BaAu2Al2 intermetallic (I4/mmm) was studied in r²SCAN, where its imaginary dielectric function ε2 (interband only) at 0.5 eV equals 22, its imaginary dielectric function ε2 (interband only) at 0.75 eV equals 14, its imaginary dielectric function ε2 (interband only) at 1 eV equals 13, its imaginary dielectric function ε2 (interband only) at 1.25 eV equals 19, its imaginary dielectric function ε2 (interband only) at 1.5 eV equals 19 and its imaginary dielectric function ε2 (interband only) at 2 eV equals 24.